First-principles data

[PBEsol at r2SCAN's lattice] zinc-blende gallium arsenide, N–Si complex (N(As)–Si(Ga)), charge -1, Cs symmetry, local vibrational mode: the 2nd highest of 5: harmonic mode frequency ω (64-site supercell, Brillouin zone sampled at one point) = 542 1/cm
[RPBE at r2SCAN's lattice] α-alumina, C–Y complex (C(O)–Y(Al)), charge +3, C1 symmetry, local vibrational mode: the 2nd highest of 2, mainly a stretch of O-C (remark: its lab check passed, but had no case like this): harmonic vibrational frequency = 931 1/cm
[PBEsol] α-cristobalite SiO2(101) surface with 4.9 single silanol groups per nm², band of the bend of OH bonded to Si (mixed with the Si-O stretch of OH bonded to Si; motion of the slab's own bonds; the lower in wavenumber of 2 such; 3 modes per cell) at the reacting site after the step O-HfCl3* + glycol → O-HfCl2(OCH2CH2OH)* + HCl (earlier: HfCl4 binds at O-H and loses Cl as HCl), 1.6 nm² supercell (remark: such values missed their lab check in r2SCAN+rVV10; another conformer than in r2SCAN+rVV10; the product may have lower forms): harmonic band position averaged over modes with intensities as weights = 867 1/cm
[PBEsol] β-Si3N4(0001) with surface densities of 6.0 nm⁻² for NH2 and 6.0 nm⁻² for NH, band of the Si-N stretch of NH2 bonded to Si (mixed with the motion of the slab's own bonds; 6 modes per cell) at the reacting site before the step N-MoF5* + N2H4 → N-MoF4(NHNH2)* + HF (earlier: MoF6 binds at N-H and loses F as HF; one surface proton had also moved), 1.5 nm² supercell (remark: such values missed their lab check in r2SCAN+rVV10; less sure, as it couples to atoms that were held): harmonic band position averaged over modes with intensities as weights = 850 1/cm
[RPBE at r2SCAN's lattice] wurtzite aluminum nitride (P63mc, No. 186), Y–N complex (Y(Al)–N(i)), charge -1, Cs symmetry, local vibrational mode: the 2nd highest of 2, mainly a stretch of Al-N (remark: may lie within the host's longitudinal optical band): harmonic vibrational frequency = 902 1/cm
[r2SCAN+rVV10] amorphous InGaZnO4 with 6.9 OH/nm², band of the symmetric C-H stretch of CH3 bonded to Si (2 modes per cell) at the reacting site before the step O-H* + O-SiMe2(NMe2)* → (O)2SiMe2* + HNMe2 (earlier: SiMe2(NMe2)2 binds at O-H and loses NMe2 as HNMe2), 1.2 nm² supercell (remark: such values missed their lab check in r2SCAN+rVV10; one small patch, and a learned potential made the glass): harmonic band position averaged over modes with intensities as weights = 3001 1/cm, anharmonic frequency (Morse estimate) = 2874 1/cm, harmonic wavenumber after deuteration (H → D) = 2157 1/cm
[HSE06 at r2SCAN's lattice] ferroelectric orthorhombic hafnium oxide, Ti–H complex (Ti(Hf)–H(i)), charge -2, C1 symmetry, local vibrational mode: the 2nd highest of 3: harmonic vibrational frequency = 1405 1/cm
[HSE06] 2H-molybdenum disulfide, Ti–H complex (Ti(Mo)–H(i)), 2H polytype, at the measured lattice, charge -1, Cs symmetry, local vibrational mode: the 2nd highest of 3, a bend or wag of H across its bond to S (remark: the structure may be metastable in r2SCAN): harmonic vibrational frequency = 597 1/cm
[PBEsol] Si0.5Ge0.5(100) with OH at each dimer's Si site and H at its Ge site, arranged on alternate sides of the dimer row, band of the umbrella of CH3 bonded to N (6 modes per cell) at the reacting site after the step O-H* + Hf(NMe2)4 → O-Hf(NMe2)3* + HNMe2, 1.2 nm² supercell (remark: one random arrangement of the alloy; the product may have lower forms): harmonic band position averaged over modes with intensities as weights = 1387 1/cm
[r²SCAN] wurtzite gallium nitride (P63mc, No. 186), P–S complex (P(N)–S(N)), charge +1, C1 symmetry, local vibrational mode: the 3rd highest of 3, mainly a stretch of Ga-P, in a phonon gap (remark: its lab check passed, but had no case like this): harmonic vibrational frequency = 475 1/cm
[r²SCAN] zinc-blende InP (F-43m), P on In's site next to interstitial H, charge +1, C3v symmetry, local vibrational mode: the 2nd highest of 9 found about its light atoms, a bend or wag of H across its bond to P, 2-fold degenerate (remark: further local modes may be missing): harmonic vibrational frequency = 745 1/cm, harmonic mode frequency ω (64-site supercell, Brillouin zone sampled at one point) = 731 1/cm, harmonic LVM frequency ω after D-for-H substitution at the defect = 534 1/cm
[rev-vdW-DF2] bare InAs(110) surface with no adsorbates, band of the antisymmetric deformation of CH3 bonded to Si (mixed with the antisymmetric deformation of CH3 bonded to N; 7 modes per cell) at the reacting site after the step SiMe3(NMe2) → SiMe3* + NMe2*, 1.6 nm² supercell (remark: the product may have lower forms): harmonic band position averaged over modes with intensities as weights = 1394 1/cm
[PBEsol] clean, 2×1-reconstructed (001) face of silicon, band of the antisymmetric deformation of SnH3 bonded to Ge (2 modes per cell) at the reacting site after the step SnH4(g) → SnH3* + H* (at neighbouring atoms of two dimers in one row (bare Ge and bare Ge)), 2.4 nm² supercell (remark: the product may have lower forms): harmonic band position averaged over modes with intensities as weights = 681 1/cm
[PBEsol] Ru(0001) with no preadsorbed species, band of the symmetric Ru-F stretch of F bonded to three Ru (2 modes per cell) at the reacting site before the step WF4* → WF3* + F* (earlier: WF6 dissociates at its bond to F, then the fragment gives F to the face), 1.0 nm² supercell (remark: such values missed their lab check in r2SCAN+rVV10): harmonic band position averaged over modes with intensities as weights = 386 1/cm
[PBEsol] 2H-tungsten disulfide, vacancy–H complex (V(W)–H(i)), 2H polytype, at the measured lattice, charge -1, Cs symmetry, local vibrational mode: the highest of 3, mainly a stretch of S-H (remark: the ground state's spin is unsure): harmonic vibrational frequency = 2404 1/cm
[PBEsol] H-terminated Ge(100)-(2×1) (one H per dimer atom), band of the N-C stretch of CH3 bonded to N (mixed with the C-C stretch of CH3 bonded to C; rock of CH3 bonded to C; one mode per cell) at the reacting site after the step Ge-H* + Hf(NEtMe)4 → Ge-NEtMe* + HfH(NEtMe)3, 1.3 nm² supercell (remark: the product may have lower forms): harmonic frequency = 985 1/cm